DFT results

Crystal; Symmetry; Case; Functional; Remark; Surface energy [J/m²]
KHo2CuSe4; #63; (001) facet; r2SCAN meta-GGA; -; 0.5
GeSi7O16; P3121; (0001) surface; r2SCAN meta-GGA; perhaps lowered by a distortion; 2.4
Na2BaTa2O7; #139; (001) facet; r2SCAN meta-GGA; -; 0.5
Ca8Mg8ZrO4(AsO4)7F8; #5; (201) facet; r2SCAN meta-GGA; may be polar; 0.7
Ba4O3; #166; (01-15) facet; r2SCAN meta-GGA; -; 0.3
Sc3ZrN4; #65; (201) facet; r2SCAN meta-GGA; -; 1.4
MnRhAs; P-62m; (11-21) surface; r2SCAN meta-GGA; -; 1.1
FeNiAs4; #14; (100) facet; r2SCAN meta-GGA; -; 0.9